First-principles data

crystal	symmetry	case	theory	result
NbN	P-6m2	interstitial H atom, lowest-energy site, H coordinated by 3 Nb and 6 N	r²SCAN	shortest H-Nb distance 1.78 Å; shortest H-N distance 2.27 Å; distance of H from the nearest ideal Nb site 1.72 Å
Nb	Im-3m	H trapped at a vacancy, H next to 5 Nb	r²SCAN	shortest H-Nb distance 1.95 Å; distance of H from the nearest ideal Nb site (a vacated one) 1.46 Å
Nb2N	P-31m	H_i diffusion, at the highest-energy saddle point for 3D diffusion, H coordinated by 4 Nb and 3 N	r²SCAN	shortest H-Nb distance 1.81 Å; shortest H-N distance 2.13 Å; distance of H from the nearest ideal Nb site 1.75 Å; length of H's hop 2.77 Å